Computed values

Compound & Symmetry & System & experimental value & Theory & Calculated band gap [eV] \\
\hline
BaSn$_{2}$S$_{5}$ & Pccn, no. 56 & at the r2SCAN+rVV10 geometry & BaSn2S5 (orthorhombic): band gap = 2.35 eV (single crystal, approximate value) & evGW0 & 2.89 \\